{"compound": "AuCr2C MAX phase", "method": "DFT-r2SCAN", "energy above competing phases [meV/atom]": 98, "states at Fermi level [per eV per atom]": 0.87}
{"compound": "Ni4MgS5", "space_group": "No. 187", "method": "r²SCAN+rVV10", "energy above competing phases [meV/atom]": 15}
{"compound": "Y2C3Sb", "space_group": "No. 7", "method": "r²SCAN+rVV10", "energy above competing phases [meV/atom]": 80}
{"compound": "Ti5K2Te8", "space_group": "No. 6", "method": "DFT-r2SCAN", "energy above competing phases [meV/atom]": 48, "states at Fermi level [per eV per atom]": 0.29}
{"compound": "Mg3O5Se", "space_group": "No. 2", "method": "r²SCAN+rVV10", "energy above competing phases [meV/atom]": 86, "cohesive energy [eV/atom]": 4.77}
{"compound": "BeB9O16H3", "space_group": "No. 1", "method": "DFT-r2SCAN", "energy above competing phases [meV/atom]": 47, "cohesive energy [eV/atom]": 6.18}
{"compound": "RuScN", "space_group": "No. 143", "method": "DFT-r2SCAN", "energy above competing phases [meV/atom]": 143, "cohesive energy [eV/atom]": 6.35, "states at Fermi level [per eV per atom]": 0.37}
{"compound": "K2Fe2VO5(PO4)", "space_group": "C2/m", "method": "r²SCAN+U", "energy above competing phases [meV/atom]": 29}